r²SCAN gives Sr2In [Cmcm] a Sr–In nearest-neighbor distance of 3.41 angstrom.

r2SCAN+rVV10 gives ZnGeSe2 [P3m1, no. 156] a Zn–Se nearest-neighbor distance of 2.44 angstrom and a Ge–Se nearest-neighbor distance of 2.63 angstrom.